crystal, space group, case, method, remark, result
beta-silicon nitride, -, "B on the Si site paired with Mg on the Si site (B_{Si}–Mg_{Si}), charge -2, spin 1/2, about Cs symmetry, nucleus: B with 4 N at 1.56 to 1.63 Å, part of the defect, 1.56 Å from the atom with the most spin", PBEsol on HSE06 geometries, -, isotropic hyperfine parameter a for ¹¹B -16.0 MHz; dipolar hyperfine coupling T of ¹¹B (A∥ = a_iso + 2T) 2.12 MHz; nuclear quadrupole coupling constant of ¹¹B 0.40 MHz; spin-up minus spin-down electron count in the atom's Voronoi cell -0.006 electrons
hexagonal boron nitride, -, "C on the B site paired with C on the N site (C_{B}–C_{N}), at the measured lattice, charge -1, spin 1/2, about C2v symmetry, nucleus: B with 3 N at 1.44 to 1.46 Å, 4.35 Å from the atom with the most spin", r2SCAN on HSE06 geometries, in a test radical the isotropic part was over 25% off the all-electron value, isotropic hyperfine parameter a for ¹¹B 2.69 MHz; dipolar hyperfine coupling T of ¹¹B (A∥ = a_iso + 2T) 0.94 MHz
4H-silicon carbide, -, "B on the Si site paired with Mg on the Si site (B_{Si}–Mg_{Si}), 4H polytype, charge -2, spin 1/2, on the quasi-cubic site of Si and the quasi-cubic site of Si, about C1 symmetry, nucleus: B with 4 C at 1.67 to 1.78 Å, part of the defect, 1.67 Å from the atom with the most spin", PBEsol on HSE06 geometries, -, isotropic hyperfine parameter a for ¹¹B -13.5 MHz; dipolar hyperfine coupling T of ¹¹B (A∥ = a_iso + 2T) 1.09 MHz; nuclear quadrupole coupling constant of ¹¹B -0.57 MHz; spin-up minus spin-down electron count in the atom's Voronoi cell 0.004 electrons
zinc-blende gallium(III) arsenide, No. 216, "As antisite on the Ga site paired with B on the Ga site (As_{Ga}–B_{Ga}), charge +1, spin 1/2, about Cs symmetry, nucleus: B with 4 As at 2.13 to 2.16 Å, part of the defect, 2.13 Å from the atom with the most spin", r2SCAN on HSE06 geometries, in a test radical the isotropic part was over 25% off the all-electron value, isotropic hyperfine parameter a for ¹¹B 7.88 MHz; dipolar hyperfine coupling T of ¹¹B (A∥ = a_iso + 2T) 1.41 MHz